crystal & symmetry & system & method & remark & substitution energy E$_{sub}$ [eV] \\
\hline
MoSSe & P3m1 & Bi replacing Se (Bi$_{\mathrm{Se}}$) (site 3 of 3), on 1 of 12 sublattice sites & HSE06+D3(BJ) & doubtful: it includes the strain energy of another functional's geometry & 2.38 \\
Nb4ZnSi & P4/mcc & In substituting for Si, 1 in 4 & SevenNet-0 (machine-learned potential) & - & 3.57 \\
Y$_{2}$Pd$_{3}$ZnSi$_{4}$ & P$\bar{4}$m2 & Ag replacing Pd (Ag$_{\mathrm{Pd}}$) (4-fold site), on 1 of 12 sublattice sites & HSE06 & - & 1.68 \\
Cs$_{3}$Ag$_{2}$Cl$_{3}$Br$_{2}$ & Fmmm & I replacing Cl (I$_{\mathrm{Cl}}$) (next to 6 Cs), on 1 of 9 sublattice sites & r2SCAN+rVV10 & - & 0.52 \\